Q: What does TASK give for O interstitial near the amorphous HfO2/amorphous InGaZn4O7 interface (7.1 Å into the amorphous InGaZn4O7 from interface 1, bonded to 1 In + 1 O + 1 Zn at charge 0, bonded to 1 Ga + 1 In + 1 Zn at charge -2) (remark: one site in one model; a metastable level in HSE06; the glass itself may hold the carrier; the defect moves or rebonds away from this site; not converged with the cell's size; the same calculation in HSE06 missed its lab check)?
A: The ε(-1/-2) − E_VBM, a-InGaZn4O7 is 0.33 eV.

Q: What does HISS give for O vacancy with added H near the amorphous Al2O3/amorphous InGaZn4O7 interface (0.1 Å into the amorphous Al2O3 from interface 1) (remark: one site in one model; one charge is only metastable; the glass itself may hold the carrier; the passivant doesn't stay bonded at the defect; a nearby site is lower; a lower state of another sort isn't counted; includes a wider rearrangement of the stack; its depth differs with its charge; the same calculation in HSE06 missed its lab check)?
A: The ε(+3/+2) − E_VBM, a-InGaZn4O7 is 4.37 eV.